Relaxed structures from a DFT study of interstitial H near the interface of amorphous SiO2 on β-Ga2O3(010)

They can include metastable forms and reference structures, such as a clean host or a free molecule. Learned potentials proposed many of the starting structures, and made any amorphous part.

A periodic cell (Ga64HO176Si40, charge -1), relaxed in r2SCAN:
281
Lattice="12.2476 0 0 -2.7362 11.2917 0 0 0 24.9266" pbc="T T T"
O 1.143 3.057 0.131
H 0.991 6.627 0.093
Ga 3.428 5.235 0.167
O 9.974 2.766 0.409
O 8.809 5.164 0.368
Ga 6.743 5.157 0.544
O 7.632 10.533 0.526
Ga 0.13 4.499 0.556
Ga 9.776 6.803 0.602
Ga 4.135 0.896 0.726
O 6.11 1.424 0.843
O 5.207 4.263 0.833
O 4.771 7.125 0.76
O 8.388 8.103 0.803
O 4.016 9.717 0.786
O 0.835 6.157 0.926
O 2.214 0.664 1.028
O 0.43 8.827 0.966
Ga 5.616 10.415 1.025
Ga -2.178 11.24 1.041
O -0.747 4.132 2.18
O -1.537 6.874 2.158
Ga 2.945 9.498 2.217
O -2.256 9.812 2.218
O -0.016 1.216 2.316
O 6.959 5.922 2.29
Ga 5.644 7.249 2.346
Ga 0.506 7.533 2.273
O 1.828 10.952 2.345
Ga 7.101 1.559 2.425
O 3.797 2.108 2.389
O 7.832 3.26 2.372
Ga 9.737 3.431 2.408
Ga 4.419 3.844 2.409
O 3.066 5.051 2.357
O 6.349 8.991 2.392
O 8.403 0.256 2.528
Ga 1.887 1.79 2.47
Ga 8.259 9.091 2.528
O 2.362 7.803 2.608
Ga 0.288 4.331 3.735
Ga 2.865 6.333 3.736
Ga -1.11 9.956 3.739
Ga 11.226 0.92 3.8
O 10.003 2.278 3.844
Ga 7.246 4.624 3.761
O 9.244 4.836 3.783
O 0.842 6.077 3.836
Ga 9.875 6.594 3.771
O 0.005 8.542 3.844
O 3.992 9.681 3.849
O 2.27 0.414 3.897
Ga 4.311 0.662 3.877
O 6.119 1.326 3.939
O 1.518 2.975 3.854
O 5.443 3.997 3.926
O 4.731 6.924 3.879
O 8.579 7.903 3.906
O 7.831 10.467 3.91
Ga 5.793 10.25 3.955
O -0.695 4.056 5.282
Ga 2.973 9.373 5.335
O -2.076 9.739 5.334
O -0.05 1.115 5.36
Ga 1.785 1.721 5.351
O 3.765 1.993 5.39
O 7.753 3.214 5.37
Ga 9.717 3.467 5.359
Ga 4.367 3.779 5.429
O 3.138 5.138 5.355
O 7.022 5.737 5.353
O -1.453 6.747 5.353
Ga 5.753 7.066 5.397
Ga 0.392 7.365 5.354
O 2.354 7.626 5.435
O 6.337 8.857 5.397
Ga 8.34 9.117 5.414
O 1.737 10.742 5.398
O 8.358 0.103 5.477
Ga 7.135 1.468 5.452
O 9.961 2.209 6.821
O 1.552 2.896 6.838
Ga 0.322 4.252 6.795
O 9.225 4.736 6.84
O 2.286 0.366 6.905
Ga 4.264 0.621 6.91
Ga 11.19 0.865 6.87
O 6.078 1.21 6.938
Ga 7.215 4.504 6.852
O 0.888 6.004 6.898
Ga 2.905 6.288 6.88
Ga 9.774 6.513 6.863
O 4.776 6.86 6.94
O 8.564 7.893 6.868
O 0.123 8.492 6.929
O 3.945 9.573 6.912
Ga -1.06 9.878 6.868
Ga 5.793 10.13 6.915
O 7.829 10.405 6.912
O 5.367 3.929 6.977
Ga 1.777 1.69 8.294
O 7.731 3.088 8.341
Ga 9.736 3.339 8.319
O -0.676 3.95 8.307
O 8.306 0.045 8.433
O -0.024 0.995 8.396
O 3.133 5.091 8.425
O 7.092 5.678 8.389
O -1.494 6.638 8.421
Ga 0.354 7.245 8.43
O 2.338 7.59 8.426
O 6.316 8.82 8.413
Ga 8.328 9.081 8.361
Ga 2.933 9.353 8.439
O -2.067 9.634 8.403
Ga 7.046 1.373 8.485
O 3.752 1.989 8.479
Ga 5.813 7.005 8.476
O 1.71 10.732 8.484
Ga 4.423 3.787 8.598
O 10.075 2.092 9.836
O 1.444 2.762 9.821
Ga 0.279 4.173 9.835
O 9.319 4.564 9.765
O 8.511 7.795 9.779
Ga 11.255 0.743 9.946
Ga 7.352 4.362 9.873
O 0.884 5.893 9.934
Ga 2.882 6.304 9.926
Ga 9.715 6.388 9.915
Ga 5.776 10.129 9.863
O 7.807 10.352 9.901
O 2.261 0.18 9.983
Ga 4.194 0.68 9.967
O 6.014 1.198 10.011
O 4.777 6.891 9.975
O -0.061 8.222 10.04
O 3.919 9.612 9.974
Ga -1.083 9.697 9.954
O 5.502 4.111 10.079
O 7.845 3.105 11.245
Ga 1.76 1.62 11.268
Ga 9.72 3.2 11.3
O 3.464 5.071 11.324
Ga 5.291 5.753 11.343
O 2.385 7.54 11.326
Ga 8.11 8.759 11.308
O 3.605 1.848 11.416
O -0.645 3.804 11.425
O 7.224 5.722 11.386
O 9.902 9.567 11.404
O 8.158 0.12 11.493
O 6.279 9.139 11.51
O 0.051 0.815 11.61
Ga 6.984 1.552 11.556
Ga 0.59 7.139 11.647
Ga 3.049 9.2 11.573
O 9.843 6.148 11.724
O 1.596 10.367 11.824
Ga 3.454 3.508 12.141
O 1.651 3.144 12.549
Si 8.394 6.243 12.483
Si -2.261 10.757 12.503
Si 5.541 10.166 12.578
O -0.046 8.468 12.744
Si 0.304 4.113 12.773
O 0.6 5.663 12.776
O 8.122 7.776 12.842
O 9.808 2.309 12.893
O -0.719 11.049 12.892
O 5.91 1.522 12.987
O 4.129 9.562 12.983
Si 0.534 9.926 12.998
O 5.086 6.27 13.108
O 4.605 3.747 13.692
O 9.021 10.43 13.713
O 8.46 5.299 13.79
O 6.416 10.633 13.831
O -0.382 3.448 14.074
Si 5.728 2.532 14.182
Si 10.521 2.559 14.3
Si 4.547 5.384 14.296
O 1.049 9.983 14.536
O 7.085 3.251 14.586
Si 7.771 10.87 14.664
O 3.006 5.536 14.797
O 10.78 1.123 15.028
Si 8.28 4.254 14.997
O 9.6 3.413 15.311
O 5.058 1.811 15.439
O 5.522 5.408 15.554
O 1.304 7.493 15.62
Si 1.248 9.112 15.881
O 7.681 9.933 15.962
Si 2.355 6.327 16.07
O 7.923 4.985 16.387
O 7.007 7.407 16.367
O 2.656 9.553 16.54
Si 6.613 5.882 16.646
O 5.183 9.274 16.646
O 3.622 7.109 16.735
Si 6.747 8.926 16.81
Si 4.621 1.997 16.968
O 0.126 9.467 16.995
O 3.103 1.464 17.063
O 1.681 5.259 17.113
Si 3.814 8.656 17.208
O 4.697 3.558 17.407
O 5.561 1.162 17.988
O 6.088 5.607 18.157
O 0.815 1.858 18.317
O 10.53 2.032 18.353
O 7.046 9.014 18.377
Si 2.338 1.376 18.484
O 7.974 1.935 18.506
O 8.848 10.891 18.48
Si 1.109 5.455 18.643
Si -0.026 9.66 18.6
Si 5.274 4.331 18.728
O -0.505 5.345 18.68
O 3.7 8.607 18.826
Si 11.755 1.153 18.918
O 1.586 6.952 18.98
O -0.464 11.154 18.99
O -1.171 8.63 19.054
Si 6.515 1.72 19.177
Si 9.274 2.6 19.189
O 9.403 4.207 19.238
Si 7.89 9.92 19.38
O 3.118 2.32 19.527
O 1.328 9.439 19.453
O 6.105 3.242 19.591
Si 2.351 8.202 19.646
O 4.102 4.798 19.727
O 1.613 4.425 19.799
Si 10.559 5.2 19.781
O 9.816 6.598 20.037
Si 2.997 3.743 20.309
Si 10.137 8.151 20.263
O 8.751 8.945 20.311
O 6.933 10.802 20.335
O 6.449 0.722 20.43
O 11.681 1.125 20.552
O 9.292 2.087 20.73
Si 10.186 0.811 21.19
O -1.005 4.736 21.183
O 2.639 7.826 21.167
O -1.397 8.432 21.674
Si 5.759 0.39 21.871
O 4.247 0.946 21.855
O 3.222 3.404 21.871
O 3.23 10.114 22.172
Si 2.931 8.573 22.577
O 10.058 0.541 22.729
Si 11.122 4.154 22.673
Si 3.434 2.018 22.791
O -0.308 2.763 22.799
O 9.527 3.868 22.933
O 6.553 1.25 22.986
O 1.916 1.444 22.961
O 4.221 7.785 23.169
Si -1.789 8.695 23.21
O 8.928 9.309 23.392
O 1.621 8.414 23.524
Si 0.739 2.07 23.83
O -0.743 9.757 23.812
O -0.688 5.016 23.949
O 6.442 6.232 23.989
O 10.473 7.31 23.99
O 4.054 2.24 24.237
Si 5.395 7.449 24.216
O 6.323 8.829 24.184
Si 7.026 1.62 24.443
O 7.496 3.21 24.412
Si 9.021 3.777 24.442
O -0.149 0.83 24.487
Ga 10.202 0.975 24.455
Si 0.757 9.47 24.472
O 1.595 10.812 24.465
Si 7.855 9.139 24.562
O 8.351 0.716 24.802

A periodic cell (Ga64HO176Si40, charge +1), relaxed in r2SCAN:
281
Lattice="12.2476 0 0 -2.7362 11.2917 0 0 0 24.9266" pbc="T T T"
O 1.218 3.067 0.107
H 0.543 7.535 0.171
O 9.951 2.751 0.44
O 8.781 5.162 0.368
Ga 6.708 5.06 0.542
Ga 9.775 6.764 0.521
O 7.616 10.511 0.516
Ga 0.205 4.491 0.56
O 0.427 8.413 0.609
Ga 4.091 0.931 0.713
O 6.093 1.371 0.849
O 5.169 4.222 0.783
O 4.602 7.056 0.822
O 8.394 8.076 0.784
O 4.003 9.649 0.801
O 1.141 6.056 0.87
O 2.197 0.629 1.037
Ga 5.594 10.406 0.995
Ga -2.213 11.248 1.025
Ga 2.91 6.38 1.237
O -1.483 6.827 2.093
O -0.719 4.137 2.17
O -2.23 9.789 2.181
O -0.025 1.206 2.322
Ga 4.442 3.82 2.333
O 6.931 5.877 2.286
Ga 2.958 9.571 2.25
Ga 7.098 1.544 2.425
O 3.774 2.105 2.363
O 7.822 3.238 2.375
Ga 9.744 3.416 2.394
Ga 5.689 7.209 2.419
Ga 0.424 7.365 2.364
O 2.374 7.749 2.44
O 6.339 8.942 2.368
O 1.72 10.883 2.38
O 8.37 0.207 2.52
Ga 1.873 1.758 2.486
O 3.134 5.13 2.549
Ga 8.268 9.085 2.501
Ga 0.27 4.286 3.748
O 9.246 4.824 3.741
Ga 9.868 6.566 3.737
Ga -1.109 9.95 3.728
Ga 11.218 0.902 3.808
O 10.008 2.272 3.835
Ga 7.234 4.566 3.783
O 0.857 6.058 3.836
O 0.041 8.535 3.789
O 2.26 0.404 3.904
Ga 4.29 0.645 3.911
O 6.104 1.284 3.928
O 1.541 2.977 3.853
O 5.404 3.985 3.905
O 4.719 6.937 3.932
O 8.596 7.885 3.863
O 3.968 9.635 3.852
O 7.831 10.442 3.873
Ga 2.89 6.309 4.05
Ga 5.79 10.217 3.956
O 7.744 3.193 5.341
O -0.697 4.05 5.291
O -1.453 6.74 5.317
O -2.058 9.703 5.311
O -0.05 1.098 5.356
Ga 1.785 1.704 5.377
O 3.764 1.969 5.381
Ga 9.715 3.441 5.369
Ga 4.396 3.729 5.447
O 7.014 5.705 5.351
Ga 0.368 7.357 5.402
O 2.344 7.623 5.393
O 6.345 8.838 5.373
Ga 8.349 9.1 5.404
Ga 2.973 9.388 5.373
O 1.723 10.725 5.423
O 8.341 0.071 5.46
Ga 7.124 1.444 5.451
O 3.143 5.09 5.477
Ga 5.777 7.053 5.454
O 9.96 2.192 6.817
O 1.555 2.876 6.85
Ga 0.327 4.231 6.813
O 9.223 4.721 6.812
Ga 9.77 6.495 6.848
O 8.563 7.876 6.844
O 2.286 0.351 6.899
Ga 11.195 0.853 6.878
O 6.08 1.185 6.938
Ga 7.219 4.483 6.879
O 0.898 5.993 6.886
O 0.133 8.486 6.924
O 3.956 9.543 6.92
Ga -1.06 9.871 6.866
Ga 5.804 10.124 6.928
O 7.834 10.39 6.881
Ga 4.263 0.602 6.966
O 5.374 3.906 6.994
Ga 2.922 6.238 7.016
O 4.775 6.841 6.973
Ga 1.791 1.662 8.324
O 7.735 3.077 8.328
Ga 9.74 3.316 8.334
O -0.679 3.944 8.31
O 8.308 0.038 8.425
O -0.018 0.981 8.392
O 7.104 5.673 8.392
O -1.493 6.629 8.398
O 2.349 7.562 8.424
O 6.321 8.809 8.397
Ga 8.327 9.066 8.36
O -2.07 9.615 8.385
Ga 7.044 1.363 8.495
O 3.764 1.951 8.479
O 3.139 5.043 8.491
Ga 5.826 6.994 8.516
Ga 0.353 7.225 8.453
Ga 2.948 9.329 8.46
O 1.714 10.694 8.506
Ga 4.439 3.738 8.635
O 10.08 2.083 9.833
O 1.444 2.757 9.823
Ga 0.275 4.161 9.847
O 9.324 4.557 9.754
O 8.508 7.783 9.77
Ga 11.259 0.731 9.945
Ga 7.37 4.356 9.893
O 0.886 5.884 9.928
Ga 9.718 6.378 9.905
Ga -1.09 9.692 9.943
Ga 5.795 10.136 9.875
O 7.807 10.345 9.87
O 2.254 0.177 9.963
Ga 4.206 0.606 10.044
O 6.016 1.179 10.019
Ga 2.889 6.269 9.994
O 4.783 6.873 10.003
O -0.066 8.216 10.027
O 3.945 9.591 9.974
O 5.524 4.098 10.091
O 7.865 3.084 11.238
Ga 1.758 1.625 11.28
Ga 9.735 3.173 11.318
O 2.373 7.546 11.328
Ga 8.12 8.732 11.318
O 3.6 1.848 11.417
O -0.646 3.801 11.432
O 3.487 5.056 11.361
Ga 5.315 5.74 11.376
O 7.249 5.706 11.397
O 9.897 9.568 11.382
O 8.173 0.111 11.487
O 6.299 9.136 11.513
O 0.043 0.816 11.592
Ga 6.994 1.541 11.565
Ga 3.069 9.194 11.575
O 9.868 6.157 11.709
Ga 0.575 7.144 11.655
O 1.605 10.392 11.756
Ga 3.458 3.493 12.185
Si 8.428 6.228 12.494
Si -2.261 10.759 12.481
O 1.647 3.144 12.552
Si 5.561 10.163 12.586
O -0.051 8.508 12.702
Si 0.302 4.117 12.783
O 0.599 5.668 12.769
O -0.713 11.08 12.838
O 9.828 2.281 12.903
O 8.141 7.759 12.851
O 5.905 1.515 12.98
O 4.139 9.569 12.981
Si 0.539 9.961 12.953
O 5.108 6.272 13.127
O 4.621 3.745 13.704
O 9.039 10.417 13.693
O 8.52 5.282 13.793
O 6.438 10.636 13.831
O -0.381 3.458 14.082
Si 5.747 2.527 14.181
Si 10.539 2.543 14.312
Si 4.56 5.385 14.313
O 7.106 3.254 14.55
O 1.061 10.011 14.482
Si 7.802 10.861 14.659
O 3.005 5.517 14.778
O 10.824 1.108 15.03
Si 8.303 4.237 15
O 9.608 3.377 15.326
O 5.089 1.809 15.442
O 5.534 5.421 15.57
O 1.303 7.504 15.563
Si 1.264 9.126 15.822
O 7.734 9.906 15.939
Si 2.336 6.327 16.033
O 7.932 4.952 16.391
O 7.081 7.388 16.401
O 2.687 9.568 16.441
O 5.214 9.23 16.491
Si 6.641 5.873 16.657
O 3.608 7.105 16.687
Si 6.769 8.917 16.767
Si 4.649 2 16.968
O 0.164 9.486 16.956
O 3.132 1.462 17.062
O 1.652 5.274 17.087
Si 3.843 8.662 17.093
O 4.715 3.559 17.414
O 5.6 1.168 17.98
O 6.109 5.61 18.168
O 0.844 1.868 18.32
O 6.966 9.091 18.345
O 10.569 2.123 18.372
O 8.809 10.949 18.445
Si 2.362 1.372 18.477
O 8.012 1.98 18.503
Si 1.126 5.463 18.633
Si 0.01 9.667 18.561
Si 5.292 4.335 18.732
O -0.486 5.388 18.731
O 3.751 8.654 18.714
Si 11.767 1.195 18.912
O 1.652 6.947 18.965
O -1.138 8.636 19.015
O -0.442 11.148 18.98
Si 6.553 1.742 19.159
Si 9.297 2.656 19.203
O 9.416 4.261 19.298
Si 7.852 9.97 19.332
O 1.369 9.437 19.413
O 3.143 2.307 19.533
Si 2.427 8.224 19.546
O 6.121 3.247 19.601
O 4.12 4.797 19.737
O 1.63 4.42 19.783
Si 10.574 5.256 19.824
O 9.821 6.649 20.063
Si 10.131 8.209 20.204
O 8.735 8.98 20.226
Si 3.012 3.736 20.293
O 6.92 10.831 20.333
O 6.488 0.737 20.415
O 11.69 1.138 20.552
O 9.306 2.12 20.739
O 2.821 7.876 21.059
Si 10.19 0.834 21.176
O -1.005 4.84 21.262
O -1.435 8.553 21.631
Si 5.8 0.418 21.842
O 4.257 0.893 21.854
O 3.231 3.388 21.865
O 3.33 10.155 22.209
Si 2.94 8.617 22.471
O 10.062 0.559 22.72
Si 11.107 4.204 22.721
Si 3.436 1.993 22.755
O -0.271 2.845 22.82
O 1.913 1.423 22.944
O 6.55 1.298 22.974
O 9.519 3.847 22.95
Si -1.885 8.738 23.148
O 1.501 8.518 23.231
O 4.055 7.732 23.288
O 8.813 9.279 23.349
Si 0.758 2.086 23.815
O -0.858 9.816 23.815
O 10.457 7.351 23.926
O -0.801 5.023 24.08
O 6.371 6.249 24.074
O 4.062 2.176 24.206
Si 5.297 7.418 24.248
O 6.223 8.799 24.287
Si 0.688 9.496 24.256
Ga 10.188 0.977 24.439
Si 7.003 1.62 24.445
O -0.163 0.868 24.487
O 7.485 3.211 24.45
Si 9.02 3.767 24.458
Si 7.796 9.103 24.567
O 1.571 10.732 24.581
O 8.33 0.703 24.794

A periodic cell (Ga64HO176Si40, charge +1), relaxed in r2SCAN:
281
Lattice="12.2476 0 0 -2.7362 11.2917 0 0 0 24.9266" pbc="T T T"
O 1.229 2.958 0.11
O 1.522 5.901 0.267
O 9.994 2.754 0.419
O 8.851 5.133 0.418
Ga 0.262 4.429 0.456
O 7.607 10.504 0.524
Ga 6.741 5.034 0.561
Ga 9.787 6.792 0.586
Ga 4.105 0.849 0.695
O 6.103 1.38 0.838
O 5.166 4.254 0.772
O 4.707 7.083 0.803
O 8.406 8.095 0.818
O 0.358 8.463 0.839
O 4.04 9.648 0.794
O 2.219 0.593 1.045
Ga 5.618 10.423 1.009
Ga -2.18 11.209 1.031
Ga 3.019 6.443 1.18
O -0.658 4.22 2.077
O -1.491 6.865 2.158
Ga 2.968 9.587 2.224
O -2.232 9.797 2.235
O -0.019 1.208 2.287
O 7.827 3.264 2.35
Ga 9.758 3.475 2.345
Ga 4.403 3.839 2.303
O 6.971 5.886 2.284
Ga 7.1 1.568 2.415
Ga 1.869 1.785 2.44
O 3.766 2.118 2.351
Ga 5.741 7.226 2.417
Ga 0.364 7.598 2.411
O 2.389 7.737 2.398
O 6.35 8.968 2.387
O 1.756 10.918 2.382
O 8.369 0.229 2.53
O 3.065 5.151 2.474
Ga 8.267 9.111 2.529
Ga 0.285 4.355 3.695
O 9.261 4.842 3.728
Ga 11.22 0.935 3.778
O 10.043 2.332 3.782
O 1.525 3.017 3.807
Ga 7.227 4.572 3.772
O 0.833 6.142 3.753
Ga 9.85 6.594 3.775
O 3.96 9.646 3.842
Ga -1.136 10.019 3.785
O 2.255 0.456 3.901
Ga 4.289 0.697 3.897
O 6.104 1.33 3.921
O 5.38 4.027 3.87
O 4.718 6.942 3.895
O 8.573 7.908 3.896
O 0.065 8.65 3.901
O 7.824 10.479 3.887
Ga 2.863 6.357 3.993
Ga 5.781 10.241 3.963
O -0.685 4.108 5.243
O -0.055 1.137 5.332
Ga 1.777 1.757 5.347
O 7.746 3.222 5.314
Ga 9.726 3.483 5.331
O 7.005 5.727 5.33
O -1.455 6.786 5.34
Ga 7.117 1.476 5.447
O 3.754 2.016 5.368
Ga 4.381 3.776 5.418
O 3.12 5.133 5.431
Ga 5.76 7.072 5.434
Ga 0.364 7.408 5.432
O 2.337 7.656 5.376
O 6.327 8.861 5.376
Ga 8.329 9.129 5.426
Ga 2.96 9.426 5.364
O -2.084 9.745 5.354
O 1.726 10.777 5.413
O 8.326 0.097 5.464
O 9.966 2.231 6.781
O 1.546 2.915 6.827
Ga 0.316 4.269 6.782
O 9.222 4.752 6.79
O 2.28 0.387 6.892
Ga 11.19 0.879 6.854
O 6.072 1.223 6.934
Ga 7.216 4.512 6.86
O 0.891 6.03 6.869
Ga 9.761 6.528 6.865
O 8.547 7.901 6.861
O 3.941 9.569 6.916
Ga -1.068 9.908 6.898
Ga 5.788 10.148 6.933
O 7.816 10.42 6.887
Ga 4.255 0.638 6.955
O 5.365 3.942 6.966
Ga 2.913 6.27 6.99
O 4.766 6.864 6.957
O 0.132 8.527 6.958
Ga 1.778 1.7 8.299
O 7.734 3.1 8.304
Ga 9.738 3.341 8.31
O -0.682 3.972 8.285
O 8.294 0.06 8.429
O -0.025 1.003 8.371
O 7.098 5.696 8.375
O -1.496 6.654 8.409
O 2.343 7.585 8.419
O 6.306 8.831 8.399
Ga 8.314 9.092 8.374
O -2.08 9.637 8.409
Ga 7.035 1.389 8.492
O 3.753 1.983 8.468
O 3.131 5.07 8.466
Ga 5.816 7.015 8.504
Ga 0.35 7.251 8.467
Ga 2.936 9.354 8.458
O 1.708 10.727 8.497
Ga 4.435 3.768 8.61
O 9.319 4.576 9.737
O 10.084 2.104 9.811
O 1.43 2.77 9.811
Ga 0.264 4.179 9.831
O 8.497 7.8 9.777
Ga 11.259 0.748 9.931
Ga 7.367 4.374 9.875
O 0.883 5.897 9.917
Ga 9.709 6.397 9.91
Ga 5.782 10.155 9.878
O 7.797 10.366 9.871
O 2.25 0.189 9.967
Ga 4.194 0.64 10.025
O 6.007 1.201 10.014
Ga 2.883 6.284 9.983
O 4.776 6.884 9.994
O -0.071 8.231 10.046
O 3.929 9.608 9.977
Ga -1.096 9.706 9.966
O 5.522 4.115 10.065
O 7.86 3.093 11.216
Ga 1.748 1.636 11.267
Ga 9.728 3.181 11.304
O 3.484 5.06 11.345
O 2.368 7.552 11.327
Ga 8.111 8.742 11.329
O 3.592 1.861 11.41
O -0.655 3.813 11.417
Ga 5.309 5.745 11.364
O 7.242 5.716 11.382
O 9.886 9.576 11.396
O 8.159 0.121 11.489
O 6.292 9.151 11.513
O 0.039 0.824 11.591
Ga 6.985 1.555 11.562
Ga 3.052 9.207 11.578
O 9.857 6.161 11.711
Ga 0.572 7.158 11.667
O 1.591 10.393 11.784
Ga 3.447 3.504 12.185
O 1.636 3.152 12.541
Si 8.414 6.231 12.489
Si -2.272 10.77 12.495
Si 5.547 10.171 12.588
O -0.06 8.507 12.726
Si 0.29 4.122 12.773
O 0.592 5.672 12.764
O 9.817 2.286 12.888
O 8.125 7.759 12.855
O -0.725 11.079 12.863
O 5.899 1.519 12.977
O 4.13 9.568 12.981
Si 0.529 9.961 12.981
O 5.12 6.248 13.127
O 4.601 3.731 13.713
O 9.017 10.423 13.698
O 8.499 5.274 13.779
O 6.417 10.641 13.838
O -0.394 3.457 14.068
Si 5.734 2.517 14.189
Si 10.525 2.544 14.301
Si 4.557 5.372 14.315
O 1.055 10.004 14.511
O 7.089 3.252 14.559
Si 7.779 10.862 14.668
O 3.005 5.531 14.773
O 10.804 1.112 15.028
Si 8.289 4.239 14.995
O 9.596 3.381 15.315
O 5.09 1.781 15.447
O 5.516 5.39 15.584
O 1.305 7.495 15.581
Si 1.252 9.113 15.851
Si 2.349 6.326 16.043
O 7.699 9.909 15.952
O 7.931 4.967 16.381
O 7.018 7.384 16.393
O 2.661 9.556 16.503
O 5.19 9.259 16.581
Si 6.622 5.859 16.665
O 3.615 7.105 16.708
Si 6.748 8.913 16.793
Si 4.648 1.956 16.977
O 0.135 9.455 16.974
O 3.128 1.424 17.064
O 1.68 5.254 17.087
Si 3.822 8.656 17.158
O 4.725 3.513 17.428
O 5.586 1.112 17.994
O 6.115 5.564 18.179
O 0.838 1.834 18.322
O 10.555 2.027 18.363
O 7.002 9.036 18.366
Si 2.357 1.336 18.479
O 8.002 1.902 18.506
O 8.851 10.879 18.485
Si 1.132 5.425 18.626
Si -0.018 9.631 18.579
Si 5.306 4.284 18.746
O -0.482 5.327 18.681
O 3.718 8.612 18.78
Si 11.774 1.138 18.921
O 1.625 6.912 18.986
O -1.163 8.597 19.029
O -0.459 11.117 18.991
Si 6.546 1.672 19.174
Si 9.291 2.587 19.188
O 9.418 4.193 19.247
O 1.334 9.401 19.44
Si 7.879 9.907 19.366
O 3.142 2.267 19.534
O 6.129 3.185 19.613
Si 2.383 8.185 19.6
O 1.64 4.384 19.776
O 4.135 4.748 19.752
Si 10.581 5.183 19.774
O 9.837 6.573 20.056
Si 10.134 8.135 20.229
Si 3.015 3.695 20.297
O 8.735 8.905 20.275
O 6.939 10.783 20.349
O 6.49 0.658 20.427
O 11.694 1.11 20.562
O 9.304 2.08 20.736
O 2.718 7.828 21.127
Si 10.194 0.799 21.182
O -0.971 4.723 21.186
O -1.413 8.455 21.65
O 4.269 0.856 21.844
Si 5.799 0.35 21.86
O 3.221 3.341 21.87
O 3.279 10.085 22.256
Si 2.935 8.537 22.55
O 10.053 0.532 22.727
Si 3.442 1.939 22.749
Si 11.156 4.157 22.67
O -0.285 2.76 22.831
O 1.922 1.352 22.92
O 6.563 1.245 22.977
O 9.562 3.88 22.953
O 4.143 7.666 23.249
Si -1.841 8.66 23.174
O 8.882 9.285 23.381
O 1.599 8.322 23.469
Si 0.767 1.996 23.797
O -0.784 9.683 23.846
O -0.633 5.035 23.949
O 10.386 7.249 23.919
O 6.46 6.209 24.07
O 4.063 2.115 24.204
Si 5.391 7.386 24.21
O 6.285 8.774 24.231
Ga 10.209 0.961 24.439
Si 7.019 1.613 24.437
O 7.51 3.21 24.428
Si 9.046 3.768 24.449
O -0.145 0.783 24.473
H 1.216 6.498 24.483
Si 0.711 9.328 24.458
Si 7.835 9.104 24.567
O 1.586 10.63 24.603
O 8.353 0.719 24.809
